Sc$_2$TiRu$_3$Si$_3$ in Cm, #8, Ni atom occupying a Si lattice site (next to 3 Ru, 4 Sc and 2 Ti), 1 in 9; HISS+SOC (remark: doubtful: the average over energy may be far from the value at the Fermi level itself, and can even change the other way); mean density of states in a window of roughly ±0.4 eV centred on E$_F$: 0.113 states/eV per atom